orthorhombic Fe3Co (Immm) was studied in MEAM (force field), where its minimum optical phonon frequency ω_min at the Γ point (imaginary modes negative) equals 81.81 1/cm.

V3In (P63/mmc) was studied in LDA, where its minimum optical phonon frequency ω_min at the Γ point (imaginary modes negative) equals -109.4 1/cm.

trigonal Ru2BiO6 (P-31m) was studied in SevenNet-0 (machine-learned potential), where its minimum optical phonon frequency ω_min at the Γ point (imaginary modes negative) equals 95.66 1/cm.

Within PET-OMat-S (machine-learned potential), rhombohedral HfTa2CrC3 (R3m) is found to have a minimum optical phonon frequency ω_min at the Γ point (imaginary modes negative) of 78.96 1/cm.

Sr2ZrO2Te2 (I4/mmm) was studied in LDA, where its minimum optical phonon frequency ω_min at the Γ point (imaginary modes negative) equals 66.22 1/cm, its E_onset (α = 10 μm⁻¹) equals 1.734 eV, its optical reflectance for 589 nm light equals 31.50 %, its index of refraction at 589 nm equals 3.337, its optical extinction coefficient at a wavelength of 589 nm equals 0.823 and its index of refraction at 193 nm equals 1.652.

Within PET-OMat-S (machine-learned potential), AgTl5 (I4/mcm) is found to have a minimum optical phonon frequency ω_min at the Γ point (imaginary modes negative) of 18.50 1/cm.

monoclinic AuGe4P2 (C2/m) was studied in SevenNet-0 (machine-learned potential), where its minimum optical phonon frequency ω_min at the Γ point (imaginary modes negative) equals 47.78 1/cm.

Within GGA-PBEsol, monoclinic YInAl2O6 (Cm) is found to have a minimum optical phonon frequency ω_min at the Γ point (imaginary modes negative) of 57.00 1/cm, a mean electronic dielectric constant ε_∞ of 4.064 and a n_avg (long-wavelength limit, mean over directions) of 2.016.